Calculated properties

PBEsol gives Ni3Al4 [C2/m] (+0.75% shear strain between [001] and [010]) a density of states within about 0.2 eV of the Fermi level of 0.492 states/eV per atom, an energy relative to the unstrained cell of 0.115 meV/atom and a shear stress of 0.351 GPa.
r2SCAN+rVV10 gives ordered Sn0.625Ge0.375O [Imm2, #44] (under biaxial strain of +2.25% in the (001) plane) a volume of 16.4 Å³ per atom.
rev-vdW-DF2 predicts that Ge2SbGaTe5 [P3m1, #156] (+1.6% equibiaxial strain in (0001), other strain components zero) has a mean distance to the nearest neighbour of 2.950 Å, a shortest distance from Sb to its first shell of neighbours of 3.020 Å and a longest distance from Sb to its first shell of neighbours of 3.206 Å.
PBE+U predicts that Li4Co3NiO8 [R-3m, #166] has a net magnetic moment of 0.06 μB per atom.